Calculated properties

Task: estimate the PBEsol+DMFT at 600 K, paramagnetic result for SrCrTeO6 (space group Cc) (double counting: following, kelvin: 600).
Answer: largest PM-state long-lived site magnetic moment along one axis calculated with DMFT 2.0 μB and max. local √⟨m_z²⟩ (DMFT) 2.33 μB